DFT results

* tetragonal TaZr₂ScBa₄O₁₂ (space group I4/mmm, tetragonal): DFT-r2SCAN G 101 GPa, Young's modulus E 251 GPa
* triclinic AlFe₄CoCs₄Ge₆O₂₄ (space group P1̄, triclinic): r2SCAN+U G 16 GPa, Young's modulus E 41 GPa
* monoclinic ZnNiPr₂ (space group P2₁/m, monoclinic): DFT-r2SCAN G 12 GPa, Young's modulus E 33 GPa
* monoclinic Ba₅Ru₈O₂₈ (space group C2/m, monoclinic): DFT-r2SCAN G 24 GPa, Young's modulus E 65 GPa
* hexagonal Sn₂In₂Ba₃Br₂ (space group P6₃/mmc, hexagonal): r2SCAN+rVV10 G 18 GPa, Young's modulus E 45 GPa
* monoclinic Zn₉C₈H₁₂Cl₁₈ (space group C2, monoclinic): DFT-r2SCAN G 7 GPa, Young's modulus E 17 GPa
* rhombohedral Sc₂ZrC₂Bi₂ (space group R3m, rhombohedral): r2SCAN+D4 G 33 GPa, Young's modulus E 84 GPa
* rhombohedral Cd₂Sr₂P₂Se (space group R3̄m, rhombohedral): DFT-r2SCAN G 35 GPa, Young's modulus E 86 GPa
* HfPd2Pt6 (space group P-31m): DFT-r2SCAN G 75 GPa, Young's modulus E 204 GPa
* cubic Al₂HgF₆ (space group Fd3̄m, cubic): DFT-r2SCAN G 62 GPa, Young's modulus E 151 GPa
* trigonal AuVTaC (space group P3̄m1, trigonal): DFT-r2SCAN G 55 GPa, Young's modulus E 151 GPa
* cubic TcTiSb (space group F4̄3m, cubic): DFT-r2SCAN G 26 GPa, Young's modulus E 74 GPa
* rhombohedral Mg₁₃Sb₉ (space group R3̄m, rhombohedral): r2SCAN+rVV10 G 10 GPa, Young's modulus E 27 GPa
* cubic Cd₄Ba₄Ge₁₉ (space group I4̄3m, cubic): DFT-r2SCAN G 33 GPa, Young's modulus E 83 GPa
* hexagonal TiScN₂ (space group P6₃/mmc, hexagonal): DFT-r2SCAN G 159 GPa, Young's modulus E 392 GPa
* triclinic Ti₇Sc₈N₁₄ (space group P1̄, triclinic): DFT-r2SCAN G 168 GPa, Young's modulus E 405 GPa
* triclinic Bi₈Ge₃O₁₈ (space group P1, triclinic): DFT-r2SCAN G 11 GPa, Young's modulus E 31 GPa
* rhombohedral Au₃Ag₂₀Ba₄Cs₂ (space group R3m, rhombohedral): r2SCAN+rVV10 G 11 GPa, Young's modulus E 30 GPa
* orthorhombic Hf₂PbO₆ (space group Pbcn, orthorhombic): DFT-r2SCAN G 69 GPa, Young's modulus E 182 GPa
* tetragonal Cr₅C₄ (space group I4/m, tetragonal): DFT-r2SCAN G 104 GPa, Young's modulus E 264 GPa
* monoclinic ordered Hf₀.₅Ti₂.₅N₂ (space group C2/m, monoclinic): DFT-r2SCAN G 125 GPa, Young's modulus E 313 GPa
* rhombohedral Ta₂Zn₂NaF₁₅ (space group R3̄c, rhombohedral): DFT-r2SCAN G 13 GPa, Young's modulus E 29 GPa
* VO (space group Cmcm): r2SCAN+U G 108 GPa, Young's modulus E 272 GPa
* orthorhombic SnHgBa₃Se₂S₂F₄ (space group C222₁, orthorhombic): DFT-r2SCAN G 16 GPa, Young's modulus E 40 GPa